First-principles data

We ran DD-PBE0 on HSE06 geometries on the carbon–vacancy complex (C_O–V_O) in corundum (Al₂O₃) (charge -1, spin 1/2, about C1 symmetry, nucleus: Al with 5 O at 1.89 to 2.08 Å and 1 C at 1.91 Å, 5.68 Å from the atom with the most spin) and found that its ²⁷Al quadrupolar coupling constant is -12.5 MHz and its net spin within the atom's Voronoi cell is 0.036 electrons.
When silicon replacing nitrogen in AlN (charge 0, spin 1/2, about C1 symmetry, nucleus: Al with 3 N at 1.86 to 1.89 Å and 1 Si at 2.27 Å, 2.27 Å from the atom with the most spin) is calculated with PBEsol on HSE06 geometries, the ²⁷Al quadrupolar coupling constant is 5.39 MHz and the net spin within the atom's Voronoi cell is 0.109 electrons.